DFT results

* AuYSi [P6₃/mmc]: HSE06 average DOS within approximately ±0.4 eV of the Fermi level 0.330 states/eV per atom
* SrMg2PtGe [I4mm], (100) surface, 4.4 Å film: optB86b-vdW calculated band gap Eg 0.00 eV
* Ti6Al2P [P-62m]: mBEEF average DOS within approximately ±0.4 eV of the Fermi level 0.849 states/eV per atom
* TaMo3S7Te [P3m1], neutral Ta-on-Mo antisite (site 3 of 3), 36-atom cell: r2SCAN+rVV10 average DOS within approximately ±0.4 eV of the Fermi level 0.315 states/eV per atom
* Ti2Ta2C3 [C2/m], (001) surface, 15.5 Å film: PBEsol average DOS within approximately ±0.2 eV of the Fermi level 0.490 states/eV per atom
* (112̄0)-oriented BiScSr₂O₆ surface [R3̄], 11.6 Å thin film: HSEsol electron affinity 4.10 eV
* La₂Sr [I4/mmm]: AM05 K0 22 GPa
* Ga4AsSb3 [Cm]: r2SCAN a 14.75 Å, b-axis lattice constant 8.515 Å, unit-cell parameter c 7.358 Å
* (100)-oriented Cs₂Te₃ surface [Immm], 6.6 Å thin film: PET-MAD-S 1.6 (machine-learned potential) surface energy σ 0.40 J m⁻²
* ZrTiGe2O8 [Cm], neutral O vacancy (site 2 of 8), 36-atom cell, from the pure elements: MACE-MPA-0 (machine-learned potential) formation enthalpy 2.72 eV
* (112̄0)-oriented Al₂Ga₂NP₃ surface [R3m], 3.7 Å thin film: HISS calculated band gap Eg 3.38 eV
* PtRu₃GeSi₃ [P4mm]: SG4 average DOS within approximately ±0.2 eV of the Fermi level 0.404 states/eV per atom
* GdInO3 [Pnma], (100) surface, 8.8 Å film: SevenNet-0+D3(BJ) (machine-learned potential) surface energy σ 1.40 J m⁻²
* Zn2ZrSn3O10 [Cm]: PBEsol Voigt–Reuss–Hill shear modulus 51.56 GPa, polycrystalline Young's modulus (Hill) 138.8 GPa, maximum zone-centre vibrational frequency of the computational cell 710.7 cm^-1, Poisson's ratio from the Hill-averaged bulk and shear moduli 0.345, speed of sound (longitudinal, polycrystalline) 6.144 km/s, transverse elastic wave velocity in the polycrystal 2.986 km/s
* InNi₂PdSb [P3m1], neutral vacancy on the indium sublattice, 30-atom cell, μi = μi(pure element): SevenNet-0 (machine-learned potential) formation enthalpy 2.19 eV
* TlCaI₃ [P2₁/m], 2D slab, 2L: rVV10 cleaving energy 0.29 J m⁻²
* (112̄0)-oriented InScSe₂ surface [R3̄m], 7.7 Å thin film: HSE06 ionization potential 4.88 eV
* WMoS2Te2 [R3m], Bi substituting for Mo, 1 in 4: HSE06 (remark: doubtful: the moment doesn't fit the electron count, so bands are partly filled on this k-mesh) calculated occupied-unoccupied gap 0.000 eV, total spin moment ms of the cell 1.5 μB, largest atomic spin magnetic moment 0.214 μB
* Cu₅Au₆ [Immm]: MACE-MPA-0 (machine-learned potential) lowest zone-centre optic mode frequency (negative when imaginary) 50.51 cm^-1
* SrRuSi3 [I4mm], Al substituting for Si (4-fold site), 1 in 27: r2SCAN+D3(BJ)-ATM average DOS within approximately ±0.4 eV of the Fermi level 0.469 states/eV per atom
* PdTa₃ [Cmmm]: mTASK average DOS within approximately ±0.2 eV of the Fermi level 0.868 states/eV per atom, average vF 4.447 10⁵ m/s
* Ag₂AuMg₃ [P3̄m1]: r2SCAN average DOS within approximately ±0.4 eV of the Fermi level 0.255 states/eV per atom
* RbCaCl3 [P4/mbm], (101) surface, 4.4 Å film: HSE12 calculated lowest direct bandgap 6.764 eV
* (100)-oriented AuTa₂ surface [Fmmm], 9.1 Å thin film: HSE06 average DOS within approximately ±0.2 eV of the Fermi level 0.649 states/eV per atom
* Ga6P2As3Sb [Pmm2], Cd substituting for Ga (site 1 of 4), 1 in 12: PBEsol calculated occupied-unoccupied gap 0.000 eV
* W₄Nb [C2/m]: PBEsol average DOS within approximately ±0.2 eV of the Fermi level 0.398 states/eV per atom
* TaCu5 [P4/mmm]: PET-OMat-S (machine-learned potential) lowest zone-centre optic mode frequency (negative when imaginary) 83.54 cm^-1
* Sn₂PdRuTa₂ [I4̄2d]: PBEsol elastic constant C44 75.17 GPa, maximum zone-centre vibrational frequency of the computational cell 239.8 cm^-1, Poisson's ratio from the Hill-averaged bulk and shear moduli 0.324, speed of sound (longitudinal, polycrystalline) 4.796 km/s, transverse elastic wave velocity in the polycrystal 2.446 km/s, Debye temperature ΘD from the average sound velocity 303.6 K
* Al₃GaIn₂N₆ [Pm], silicon-for-nitrogen substitution (site 2 of 6), with 16.7% silicon: revPBE0 calculated occupied-unoccupied gap 0.000 eV
* SnSi₅C₂Ge₄ [P1], neutral vacancy on the silicon sublattice (site 3 of 5), 24-atom cell, μi = μi(pure element): PBEsol (remark: doubtful: it relaxed to a cell whose proportions differ from the given one's by over 8%) formation enthalpy 0.80 eV
* (101̄0)-oriented Cu₂CeMg surface [P6₃/mmc], 3.9 Å thin film: r2SCAN E_vac − EF 2.71 eV
* Ba5Ga2Bi5 [C2/m], (110) surface, 13.4 Å film: LDA (remark: doubtful: it includes the strain energy of another functional's geometry) surface energy σ 0.67 J m⁻²